Computed values

DFT-r2SCAN gives orthorhombic Pt1 Te5 (space group Cmmm, No. 65) a DOS within ~0.2 eV of E<sub>F</sub> of 0.256 states/eV per atom.
rev-vdW-DF2 gives orthorhombic Ge1 Sn1 Te4 (space group Cmc2<sub>1</sub>, No. 36) an atomic volume of 31 A^3/atom.
DFT-PBEsol gives rhombohedral Ca1 O6 Pb2 Ru1 (space group R-3, No. 148) (ε = +4.5% along [1-100], all other strain components zero) a DOS within ~0.2 eV of E<sub>F</sub> of 0.382 states/eV per atom, a spin polarisation near the Fermi level of 32.18 %, a largest local spin magnetic moment μ<sub>spin</sub> of 0.898 μ_B, a strain energy of 12.79 meV/atom and a σ (uniaxial, tension positive) of 6.145 GPa.
DFT (LDA) predicts that Ti6O (space group P-31m) (+1% uniaxial strain along [0001]) has a DOS within ~0.2 eV of E<sub>F</sub> of 0.794 states/eV per atom.
DFT-PBEsol gives tetragonal Cd2 S2 Sn1 Te1 (space group I4/mmm, No. 139) an atomic volume of 24 A^3/atom.
DFT-PBEsol predicts that orthorhombic Ag1 Al1 Te2 (space group Pna2<sub>1</sub>, No. 33) (remark: without LO-TO splitting) has a highest optical phonon frequency at Γ of 321 1/cm.
LAK predicts that tetragonal Al3 La2 Pd4 Si1 (space group P-4m2, No. 115) has a calculated E<sub>gap</sub> of 0.0 eV.
DFT-PBEsol gives tetragonal Co2 Ni1 Ti1 (space group P4/mmm, No. 123) (under an applied pressure of 7.5 GPa) an orbital moment m<sub>orb</sub> of the most strongly magnetic element of 0.042 μ_B.
DFT-PBEsol predicts that tetragonal Na1 Nb1 O6 W1 (space group P-42<sub>1</sub>m, No. 113) (+0.5% isotropic strain within the (001) plane) (remark: doubtful) has a m<sub>e</sub>* of 0.85 mₑ.
rVV10 gives monoclinic Mo2 Ta1 Te6 (space group C2/m, No. 12) a DOS within ~0.2 eV of E<sub>F</sub> of 0.382 states/eV per atom.
DFT-PBEsol gives rhombohedral Bi1 H1 Rb1 Y1 (space group R3m, No. 160) (remark: doubtful) a m<sub>e</sub>* of 1.76 mₑ.
DFT-r2SCAN predicts that tetragonal Br10 K1 Li1 Sn4 (space group I422, No. 97) (cell parameters taken from KLiSn<sub>4</sub>I<sub>10</sub>) (remark: doubtful) has a m<sub>e</sub>* of 0.53 mₑ.
Measurements on Bi2 Pb1 S4 (galenobismutite, Pnma) find a density of 7.04 g/cm³. DFT-r2SCAN gives orthorhombic Bi2 Pb1 S4 (space group Cmcm, No. 63) a crystallographic density D<sub>x</sub> of 6.795 g/cm^3, an average nearest-neighbor distance ⟨d<sub>NN</sub>⟩ of 2.800 Å, a lattice parameter along the a axis of 4.030 Å, a b of 13.24 Å, a cell length c of 13.80 Å and a mean distance between the lead site and the 6 closest atoms of 3.061 Å.
In the lab, unstrained In1 Pt1 U1 (Fe2P type, P-62m) shows a saturation moment per atom of 0.0833 μB (polycrystal, 4.2 K, spontaneous moment). DFT-r2SCAN gives hexagonal In1 Pt1 U1 (space group P-62m, No. 189) (+3% isotropic strain within the (10-10) plane) a magnetic moment per atom of 0.8 μB per atom.
HSE06+D3(BJ) gives triclinic S1 Se3 Sn2 (space group P-1, No. 2) a calculated E<sub>gap</sub> of 1.1 eV.
PET-OMat-S (machine-learned potential) gives orthorhombic Co4 Ge1 Mn3 (space group Cmmm, No. 65) an atomic volume of 12 A^3/atom.
rSCAN gives Nb2Re7 (space group P-3m1) (on the lattice of V2Re7) a DOS within ~0.2 eV of E<sub>F</sub> of 0.759 states/eV per atom.
DFT-PBEsol predicts that trigonal Ru1 Sb1 Zr1 (space group P31m, No. 157) has an atomic volume of 19 A^3/atom.
PBEsol+D3 gives orthorhombic Ag1 Cu1 S1 (space group Cmcm, No. 63) (under biaxial strain of -3% in the (001) plane, other dimensions fixed) (remark: doubtful: it relaxed to a cell whose proportions differ from the given one's by over 8%; without LO-TO splitting) a highest optical phonon frequency at Γ of 401 1/cm.
MS1 gives tetragonal As2 Ba1 Cd1 Cs2 (space group I4mm, No. 107) (remark: doubtful: it includes the strain energy of another functional's geometry) an energy relative to the ordered P-4m2 structure of 15.98 meV/atom.
DFT-r2SCAN predicts that tetragonal Ge2 O8 Ti1 Zr1 (space group I-4, No. 82) (+2.4% isotropic strain within the (001) plane) has a calculated E<sub>gap</sub> of 2.7 eV.
AM05+SOC predicts that hexagonal Pt1 Sn1 U1 (space group P-62m, No. 189) (+1.5% uniaxial deformation along [1-100]) has a calculated E<sub>gap</sub> of 0.0 eV.
Measurements on unstrained Te1 Zn1 (zincblende, F-43m) find a band gap of 2.28 eV (300 K). M05 predicts that hexagonal Te1 Zn1 (space group P6<sub>4</sub>22, No. 181) (-1.2% isotropic strain within the (11-20) plane) has a calculated lowest direct band-gap energy E<sub>dir</sub> of 1.928 eV.
HSE06+D3 gives monoclinic C<sub>26</sub>H<sub>16</sub>Te<sub>2</sub> (space group P2<sub>1</sub>/c, No. 14) a crystallographic density D<sub>x</sub> of 1.963 g/cm^3, an average nearest-neighbor distance ⟨d<sub>NN</sub>⟩ of 1.199 Å, a lattice parameter along the a axis of 7.256 Å, a b of 9.653 Å, a cell length c of 14.19 Å and a β (conventional cell) of 96.31 degrees.